{"formula": "HgSb₄Sn₂Zn", "sg": "I-4, No. 82", "case": "shear strain of +1.5% between the [110] and [001] directions", "xc": "r2SCAN+D3(BJ)-ATM", "energy relative to the unstrained cell [meV/atom]": 0.658, "shear stress [GPa]": 0.441}
{"formula": "Cl₂F₂PbRb₂", "sg": "I4/mmm, No. 139", "xc": "hybrid DFT (HSE06)", "volume [Å³/atom]": 29}
{"formula": "Al2BP3", "sg": "P3m1", "case": "-1.5% biaxial strain in the (0001) plane", "xc": "DFT (r2SCAN)", "lattice constant a [Å]": 3.599, "lattice constant c [Å]": 9.181, "density [g/cm³]": 2.543, "mean distance to the nearest neighbour [Å]": 2.159, "shortest distance from B to its first shell of neighbours [Å]": 1.973, "longest distance from B to its first shell of neighbours [Å]": 2.168}
{"formula": "sodium cadmium orthophosphate (NaCdPO₄)", "sg": "I-4, No. 82", "case": "(100) biaxial strain, ε = +1.5%", "xc": "DFT (r2SCAN)", "energy relative to the unstrained cell [meV/atom]": 1.509, "mean in-plane stress, positive in tension [GPa]": 1.038}
{"formula": "TaAl3", "sg": "Pm-3m", "xc": "HSE12", "lowest optical phonon at the zone centre (negative if imaginary) [cm⁻¹]": 200.0}
{"formula": "BSi2As", "sg": "I-42d", "xc": "DFT (r2SCAN)", "volume [Å³/atom]": 16}
{"formula": "AgAs₂Bi₂Hg", "sg": "Pm, No. 6", "xc": "DFT-PBEsol", "density [g/cm³]": 9.906, "mean distance to the nearest neighbour [Å]": 2.781, "lattice constant a [Å]": 5.142, "lattice constant b [Å]": 4.056, "lattice constant c [Å]": 7.042, "β of the conventional cell [°]": 90.28}
{"formula": "Cs₄MoO₄S₄W", "sg": "C2, No. 5", "xc": "DFT-PBEsol", "formation energy [eV/atom]": -1.6}
{"formula": "Ba2Mg2CuAg", "sg": "Imma", "xc": "hybrid DFT (HSE06)", "volume [Å³/atom]": 32}
{"formula": "MnGa2Se4", "sg": "I-42m", "xc": "hybrid DFT (HSE06)", "formation energy [eV/atom]": -0.8}
{"formula": "alpha′-Ag3In", "sg": "Pm-3m", "case": "+5.4% shear strain between [110] and [001]", "xc": "WC", "remark": "doubtful", "energy relative to the unstrained cell [meV/atom]": 3.991}
{"formula": "GeIrPt", "sg": "P-62m, No. 189", "xc": "rev-vdW-DF2", "formation energy [eV/atom]": 0.0}
{"formula": "MoCu2Al", "sg": "P2/m", "case": "on the lattice of TiCu2Al", "xc": "DFT (LDA)", "remark": "doubtful", "mean Fermi velocity [10⁵ m/s]": 3.345}
{"formula": "CCrV", "sg": "P3m1, No. 156", "xc": "MACE-MPA-0 (machine-learned potential)", "lowest optical phonon at the zone centre (negative if imaginary) [cm⁻¹]": 238.2}
{"formula": "P₄Ta₂VW", "sg": "P-6m2, No. 187", "xc": "DFT-PBEsol", "formation energy [eV/atom]": -0.9}
{"formula": "ramsdellite titania", "case": "at a pressure of 20 GPa", "xc": "HISS", "lowest optical phonon at the zone centre (negative if imaginary) [cm⁻¹]": 165.9}
{"formula": "GaY₃", "sg": "P4/mmm, No. 123", "xc": "DFT (r2SCAN)", "density of states within about 0.2 eV of the Fermi level [states/eV per atom]": 1.044, "mean Fermi velocity [10⁵ m/s]": 2.608, "Drude plasma energy (mean over directions) [eV]": 3.117, "Drude plasma energy (in the basal plane) [eV]": 3.122, "Drude plasma energy (along c) [eV]": 3.105, "resistivity times mean free path, ρλ (mean over directions) [10⁻¹⁶ Ω m²]": 16.69}
{"formula": "RbCo2P2", "sg": "I4/mmm", "xc": "hybrid DFT (HSE06)", "calculated band gap [eV]": 0.0}
{"formula": "spinel nickel orthogermanate", "xc": "PET-OMat-S (machine-learned potential)", "remark": "without LO-TO splitting", "highest zone-center phonon frequency [cm-1]": 703}
{"formula": "Cd₃MnSe₄", "sg": "R3m, No. 160", "xc": "DFT (r2SCAN)", "remark": "not the ground state", "hole mass (harmonic mean over directions) [m_e]": 0.303, "largest spin moment on one atom [μB]": 4.507}
{"formula": "GePb₃SSe₃", "sg": "Cm, No. 8", "xc": "optB86b-vdW", "remark": "doubtful: it includes the strain energy of another functional's geometry", "formation energy [eV/atom]": -0.5}
{"formula": "BrCN", "sg": "Pmmn, No. 59", "xc": "PBEsol+D3(BJ)", "lowest optical phonon at the zone centre (negative if imaginary) [cm⁻¹]": 52.77}
{"formula": "Rb2ZnGeSe4", "sg": "I-42m", "case": "-3% biaxial strain in the (100) plane, other dimensions held", "xc": "DFT-PBEsol", "energy relative to the unstrained cell [meV/atom]": 11.34, "mean in-plane stress, positive in tension [GPa]": -2.376}
{"formula": "CuHf₄Pd", "sg": "P4/mmm, No. 123", "xc": "DFT (r2SCAN)", "resistivity from phonons at 300 K (in the basal plane) [μΩ cm]": 26.48, "resistivity from phonons at 300 K (along c) [μΩ cm]": 54.51, "electron-phonon coupling constant λ": 0.505, "electrons' mean free path at 300 K [nm]": 7.608}